DFT results

Compound, Case, Functional, Remark, "Core-level Ru 3d5/2 binding energy (from the Fermi level, calibrated to one measured line) [eV]", Core-level Ru 3d5/2 binding-energy shift (relative to the substrate's own line) [eV]
"Ru(0001), with a quarter layer of O in hcp hollows (2×2)", "surface Ru atom (bonded to O and 9 Ru, and to S of the adsorbate; 1.1 Å below the adsorbate-free surface's top heavy atom) beside intact adsorbed COS, coverage 0.99 per nm²", PBEsol ΔSCF on r2SCAN+rVV10 geometries, "its lab check passed, but had no case like this; partly dissociated, with a bond stretched by over 18%; at best metastable, as a reacted form is lower", 280.15, 0.16